DFT results

1. In2TeSe (space group Cm), sheet, 1 layer: r²SCAN+D3(BJ) (remark: doubtful) valence band maximum below the vacuum level 5.95 eV
2. Ge3Si13 (space group Cm): DFT-LDA calculated widest gap in the density of states around EF 0.415 eV, calculated HOMO-LUMO energy gap ΔEHL 0.415 eV
3. cadmoselite (CdSe), (11-20) face, 8.6 Å film: GGA-PBEsol mean nearest-neighbour (NN) spacing 2.579 Å, film thickness measured between the outermost atomic centers 6.835 Å, shortest interatomic distance d_min 2.558 Å
4. Hf2TiN3 (space group I4/mmm), neutral V_N (next to 5 Hf and 1 Ti), 30-atom cell: GGA-PBEsol density of states N(E) averaged over approximately EF ± 0.4 eV 0.372 states/eV per atom
5. B2 MgTl (space group Pm-3m), Sn substituting for Tl, 12.5% Sn: GGA-PBEsol density of states N(E) averaged over approximately EF ± 0.4 eV 0.387 states/eV per atom
6. Al6P5As (space group Pmm2), neutral H_i, 24-atom cell, from the pure elements: PBE+D3 (remark: doubtful: it includes the strain energy of another functional's geometry) formation energy E_f 1.87 eV
7. MgCdSe2 (space group P3m1), neutral Se-on-Mg antisite, 36-atom cell: r²SCAN average outward movement of the atoms coordinating the defect site 0.125 Å, maximum atomic displacement in the host lattice 0.170 Å
8. ZrSSe (space group P3m1), sheet, 5 layers: DFT-LDA (remark: doubtful) electron affinity 5.46 eV
9. SnSi2Ge3 (11-20) surface (space group P3m1), 4.1 Å film, hydrogen-capped: GGA-PBEsol nucleus-to-nucleus film thickness excluding hydrogen atoms 2.185 Å, shortest distance between non-H atoms 2.387 Å
10. ordered Hf0.5Ti0.5TaSi4 (space group Cm): MACE-MPA-0 (machine-learned potential) bulk modulus K 168 GPa
11. ScGa2AlO6 (space group R3), Sn_Al, 1 in 4: GGA-PBEsol substitution energy 5.90 eV
12. hexagonal WO3 (space group P6/mmm), (11-20) surface, 5.0 Å film: GGA-PBE E_surf 1.82 J m-2
13. LiAl (space group R-3m), neutral V_Li, under +2% of biaxial strain in the (111) plane, 32-atom cell: GGA-PBEsol density of states N(E) averaged over approximately EF ± 0.4 eV 0.147 states/eV per atom
14. In3Al2P4As (space group R3m): PET-OMat-S (machine-learned potential) (remark: without LO-TO splitting) highest Γ-point phonon frequency 437 cm^-1
15. GaAl2P3 (010) surface (space group Cc), 17.5 Å film: optB88-vdW valence band maximum below the vacuum level 5.57 eV
16. ZrWS3Se (space group P3m1), neutral W vacancy, 24-atom cell, from the pure elements: GGA-PBE (remark: doubtful: it includes the strain energy of another functional's geometry) formation energy E_f 5.41 eV